Calculated properties

interstitial H near the interface of Al2O3 on cation-terminated In0.5Ga0.5As(001) (4.4 Å into the amorphous Al2O3 from interface 1, the upper cation-terminated (001) face of In0.5Ga0.5As against Al2O3, bonded to 1 O at charge +1, bonded to 1 Al at charge -1) was studied in HISS (remark: one site in one model; one charge is only metastable; not converged with the cell's size; its depth differs with its charge; the same calculation in HSE06 missed its lab check), where its Fermi level position above the In0.5Ga0.5As VBM where the stable charge state changes between +1 and 0 equals 3.90 eV and its Fermi level position above the In0.5Ga0.5As VBM where the stable charge state changes between +1 and -1 equals 1.67 eV. Within HISS, a Ga vacancy near the interface of pseudomorphic In0.5Ga0.5As on InP(001) (5.2 Å into the In0.5Ga0.5As from interface 1, at a site bonded to 4 As) (remark: one site in one model; a metastable level in HSE06; the same calculation in HSE06 missed its lab check) is found to have a Fermi level position above the In0.5Ga0.5As VBM where the stable charge state changes between -2 and -3 of 0.70 eV.